Computed values

CaAu₂ (I4/mmm) was studied in PBEsol, where its calculated density equals 11.70 g/cm³ and its total density of states (TDOS) at E_F equals 0.36 per eV per atom.

Within PBEsol, Reuss's bound at 300 K, ScPdSn (P6̄2c) is found to have a bulk modulus in the Reuss approximation at 300 K calculated with the PBEsol functional of 108.9 GPa.

Within r2SCAN, InNbS₂ (R3̄m) is found to have a magnetic moment of 0.00 μ_B/atom.

Within HSE06, Li₅TaS₄Br₂ (Amm2) is found to have a calculated band gap of 3.44 eV.

Within r2SCAN+rVV10, Pt₄SbTe₃ (Pm) is found to have a magnetic moment of 0.00 μ_B/atom.

Within r2SCAN+rVV10, NaLiSr₂H₆ (Fm3̄m) is found to have a magnetic moment of 0.00 μ_B/atom.

Within r2SCAN, Cr5B3 (I4/mcm) is found to have a calculated density of 6.73 g/cm³, a decomposition energy ΔE_d (compound minus competing phases) of 39 meV per atom, a cohesive energy of 4.78 eV per atom and a total density of states (TDOS) at E_F of 0.70 per eV per atom.

Within r2SCAN+rVV10, In₃PS₂ (P3m1) is found to have a ΔH_f of -0.55 eV per atom.

LuYCl₃ (C2/m) was studied in r2SCAN+rVV10, where its ΔH_f equals -2.18 eV per atom.

thallium bismuth sulfide (P6₃/mmc) was studied in r2SCAN, where its smallest principal value of the conduction-band effective mass tensor equals 0.20 m_e, its electron effective mass in the heaviest direction equals 0.23 m_e, its electron density-of-states effective mass equals 0.46 m_e, its interband spacing to the next-higher band at the electron band edge equals 1.11 eV, its minimum energy separation to the next conduction band for states near the CBM equals 0.68 eV and its smallest principal effective mass of holes equals 0.23 m_e.

Within r2SCANh, K₂NiS₂ (Ibam) is found to have a largest atomic magnetic moment of 1.51 μB, a J_s of 0.00 T and a ferromagnetic stabilization energy relative to the lowest competing magnetic order of -18 meV per magnetic atom.

In the lab, TiO2 (phase not stated) shows a formation enthalpy of -938.7 kJ/mol (298 K). Within r2SCAN, titanium dioxide (Pnnm) is found to have a ΔH_f of -3.23 eV per atom.